Calculated properties

HSE06 gives CaHf(PO₄)₂ in #12 an optical dielectric constant of 2.79, a refractive index of 1.67, a refractive index anisotropy (Δn) of 0.024, a reflectance R (hν < Eg) of 0.063 and a high-frequency polarizability α∞ of 14.0 Å³ per formula unit. r2SCAN+rVV10 and PBEsol+U predicts that RbFe2Te3 in Cmcm has an optical dielectric constant of 11.3, an ε0 − ε∞ of 3.52, a refractive index of 3.36, a refractive index anisotropy (Δn) of 0.875, a reflectance R (hν < Eg) of 0.293 and a high-frequency polarizability α∞ of 34.8 Å³ per formula unit.